Rb2NaOBr (space group P4/mmm); r2SCAN+rVV10; electron density-of-states effective mass 0.37 m₀; effective density of states at the conduction band edge at room temperature 5.7e+18 per cm³; energy difference between the first and second conduction bands 2.04 eV; hole effective mass 1.7 m₀; mdh* 9.7 m₀; NV (300 K) 7.6e+20 per cm³
Ca-La-Rh compound CaLa₂Rh₂ (space group P4/mbm); r2SCAN meta-GGA; average Bader volume per Ca atom 18.4 Å³; average Bader volume per La atom 23.9 Å³; average Bader volume per Rh atom 30.2 Å³
Li3YBi2S6 (space group C2/m); r2SCAN shifted to the HSE06 gap + SOC; n (λ = 589 nm, E nearly ⊥ ab) 3.18; n(589 nm) at 3° from the a axis 3.50; n (E ∥ b, λ = 589 nm) 3.52
Cs2NaGdAt6 (space group Fm-3m); r2SCAN+rVV10; average Bader volume per Cs atom 46.1 Å³; average Bader volume per Na atom 9.5 Å³; average Bader volume per Gd atom 18.6 Å³; average Bader volume per At atom 60.3 Å³
La-Mg compound La₂Mg₇ (space group R3̄m); r2SCAN meta-GGA; cell volume per atom 27.0 Å³/atom
Ca4AlP (space group P2/c); r2SCAN meta-GGA (remark: metallic, and in good metals electrons carry most of the heat); Pugh's ratio B/G 1.71; speed of sound (longitudinal) 5.18 km s⁻¹; S-wave velocity VS 2.97 km s⁻¹; mean sound velocity vm 3.30 km s⁻¹; Debye temperature θD 305 K; minimum lattice contribution to the thermal conductivity 0.60 W m-1 K-1
calcium rhodium gold nitride (Ca₂RhAuN) (space group P4/mmm); r2SCAN meta-GGA; average Bader volume per Ca atom 13.0 Å³; average Bader volume per Rh atom 22.8 Å³; average Bader volume per Au atom 33.0 Å³; average Bader volume per N atom 12.7 Å³
TlInP₂Se₆ (space group P1̄); r2SCAN+rVV10 shifted to the HSE06 gap; computed absorption onset energy minus bandgap 0.27 eV; threshold energy for direct absorption of 10 per micrometer 2.75 eV; linear absorption coefficient (direct transitions, 589 nm) 0.00 per μm; ideal solar conversion efficiency of a 0.5 micron thick PV cell without phonon-assisted absorption 12.2 %